bare amorphous InGaZnO4 substrate, surface O atom (bonded to Ga, and to Si of the adsorbate; 0.4 Å above the adsorbate-free surface's top heavy atom) beside reacted SiH3(NMe2) (split into C2H8NSi (on O and Zn) and H (on Ga)), surface coverage 0.86 nm⁻²
functional: r²SCAN on r²SCAN+rVV10 geometries
remark: one small patch, and a learned potential made the glass; other products may be lower
Bader charge of O (ground state): -1.50 e
Bader charge of O (with the core hole, counting its charge): -0.84 e

a-SiO2 (4.1 F/nm²), etch step (*O)2SiF2 + HCl(g) → (*O)SiClF2 + *OH (HCl breaking the Si-O back bond), fourfold-coordinated Si, initially 1.56/1.58 Å from its F neighbors and 1.60/1.61 Å from its O neighbors, 1.61 Å bond dissociates, 1.45 nm² simulation cell
functional: r²SCAN+rVV10
remark: one patch of a glass that a learned potential made; one site of one small amorphous model; the surface is metastable, as it has a lower form
length of the new Si-Cl bond in the product: 2.02 Å
length of the new O-H bond in the product: 0.96 Å

clean Ru(0001), reaction Hf(NMe2)4 → C8H23HfN4* + H* (by C-H scission; Hf(NMe2)4 = tetrakis(dimethylamido)hafnium) at a full inhibitor layer of iodoethane (bound by EtI → C2H4* + I* + ½ H2; 2.5 per nm²), less one molecule per cell,, in-plane cell area 1.57 nm²
functional: optB88-vdW//r²SCAN+rVV10
remark: not checked against measurements; the inhibitors move aside, over an unknown barrier
transition-state energy (relative to the separated reactants): -0.57 eV
activation barrier (from the adsorbed state): 0.25 eV
shift of the transition-state energy by the inhibitor (inhibited less uninhibited surface, each at its best site): 2.16 eV

clean Si(100)-p(2×2) with buckled dimers, surface Si atom (bonded to 3 Si, and to N of the adsorbate; 0.4 Å below the adsorbate-free surface's top heavy atom; one of 2 alike) beside intact adsorbed Ti(NMe2)4, surface coverage 0.85 nm⁻²
functional: r²SCAN+rVV10
remark: partly dissociated, with a bond stretched by over 18%
shortest bond length Si-Si: 2.34 Å
longest bond length Si-Si: 2.38 Å
bond length Si-N (to the adsorbate): 1.85 Å

OH-terminated m-HfO2(-111) (terminal OH: 2.3 nm⁻², bridging OH: 2.3 nm⁻²), C atom (in C3H9Si; bonded to 3 H and Si; one of 3 alike) of reacted SiMe3Cl (split into C3H9Si (on O) and Cl (on Hf)), surface coverage 0.76 nm⁻²
functional: r²SCAN ΔSCF on r²SCAN+rVV10 geometries
remark: not checked against measurements; other products may be lower
core-level C 1s binding-energy shift (relative to C bonded to 3 H and Si in gaseous SiMe3Cl): -0.86 eV
initial-state part of the C 1s shift (relative to C bonded to 3 H and Si in gaseous SiMe3Cl): 0.02 eV
final-state (screening) part of the C 1s shift (relative to C bonded to 3 H and Si in gaseous SiMe3Cl): -0.88 eV

gaseous GeMeCl3⁺, doublet, cation of: trichloro(methyl)germane
functional: ωB97X-D3(BJ)
Ge-C distance: 2.256 Å
Ge-Cl distance (center to ligand): 2.068 Å
C-Ge-Cl angle: 100 degrees
Cl-Ge-Cl angle: 117 degrees

gas-phase DEA channel Rh(C2H4)(CO) + e⁻ → Rh(C2H4)⁻ + CO
functional: r²SCAN-D4//ωB97X-D3(BJ)
remark: not checked against measurements
thermochemical threshold energy at 0 K: 1.46 eV

second reaction intermediate of Si-O bond breaking in the wet etching of SiO2 by aqueous HF2⁻ (cluster model Si(OSiH3)3-OH), 3 further explicit waters, etchant at 1 mol/L, associative path; at this point: adduct
functional: ωB97M-V/SMD//B3LYP-D4
Si-O Wiberg bond order (bond to the leaving group): 0.47
intrinsic atomic orbital charge on the central Si: 1.90 e
intrinsic atomic orbital charge on the leaving O: -0.75 e
Si-F Wiberg bond order (new bond): 0.46

porous organosilicate glass (SiCOH) with two methyl groups to three Si (modelled as Si27C18O45H54), reaction Si-CH3 + HCl → Si-Cl + CH4 of one molecule with one Si-CH3 bond, at one 1.84 Å bond picked for a low product, with the attacked Si bonded to 3 O and 1 C, and the leaving C to 3 H and 1 Si at angles of 110°, 111° and 111° to the bond, in the product
functional: r²SCAN+rVV10
remark: the glass is a bond-switching model
distance from the attacked Si to the molecule's Cl: 2.05 Å

reaction Mo(N(CH3)2)4* → Mo(N(CH3)2)3* + N(CH3)2* on Mo(111)
functional: r²SCAN+rVV10//rev-vdW-DF2
remark: this method puts whole depositions too far uphill
reaction energy (each species adsorbed separately): -3.28 eV

Sb_Si defect 1.4 Å beneath the Si-terminated MnP-type RhSi(011) surface, Sb relaxes to an off-site position, axes chosen so that b < a < c
functional: r²SCAN+rVV10 on rescaled rev-vdW-DF2 geometries
remark: the same calculation in rev-vdW-DF2 missed its lab check on pure metals
substitution energy (Sb taken from gaseous SbH3 minus 3/2 H2, Si returned to solid Si): -0.51 eV
segregation energy (from the like site 4.2 Å deep, negative if this site is favored): -0.55 eV

vacuum-separated ZrO2 (100) slab containing 8 cation planes and constructed from the tetragonal structure (space group P42/nmc), Miller indices referred to a 3.6 × 3.6 × 5.2 Å cell, under +3% biaxial strain, clean surfaces
functional: r²SCAN+rVV10
remark: not checked against measurements
energy of the equally strained crystal that it was cut from relative to the bulk monoclinic (P21/c) phase without strain: 110.8 meV per cation

surface-hydroxylated (0001) α-Al2O3 (areal density of bridging OH = 15.3 nm⁻²), Hf atom (bonded to 4 I, and to 3 O of the surface) of intact adsorbed HfI4, surface coverage 0.73 nm⁻²
functional: HSE06 ΔSCF on r²SCAN+rVV10 geometries
remark: not checked against measurements; less sure for a transition metal in a compound
core-level Hf 4f7/2 binding-energy shift (relative to Hf bonded to 4 I in gaseous HfI4): -2.08 eV

one Re atom on free-standing monolayer 1H-MoS2 with one Mo vacancy, where it lands
functional: r²SCAN+rVV10
Bader charge of Re: 1.06 e
shortest Re-S distance: 2.38 Å
shortest Re-Mo distance: 3.18 Å

solid Ti(C13H21)Cl3 (C13H21 has SMILES CCCC[c-]1c(C)c(C)c(C)c1C), molecular crystal, space group Pbca, 8 formula units per primitive cell
functional: r²SCAN+rVV10//rev-vdW-DF2
remark: the same calculation in rev-vdW-DF2 missed its lab check on differences between like compounds
static sublimation energy (no vibrations): 133.4 kJ/mol
sublimation enthalpy at 298 K (estimated as the static energy minus 2RT): 128.5 kJ/mol

surface reaction CHCCH_ads → CHC_ads + CH_ads over Cu(111)
functional: rev-vdW-DF2
remark: not checked against measurements
reaction energy (each species adsorbed separately): 1.09 eV